DFT results

We ran r²SCAN on an O atom (bonded to 2 In and 1 Zn; 3.94 Å from the defect) at an O vacancy holding one H (charge +1; as H on metal; the missing O was bonded to 2 In and 1 Ga; nearest metals Ga at 1.7 Å, In at 2.0 Å, In at 2.4 Å, Ga at 3.3 Å and Zn at 3.8 Å) in a-InGaZnO$_{4}$ at a low density of 4.75 g/cm³ (remark: not checked against measurements; a learned potential made the glass; without the cell's charged background, about 0.2 eV higher per unit of positive charge; with the core hole its sign may differ) and found that its O 1s XPS binding energy shift (initial-state approximation) referenced to the mean of all O sites in the defect-free film is 0.33 eV and its initial-state chemical shift of the O 1s XPS binding energy from the same atom's defect-free value is 0.44 eV.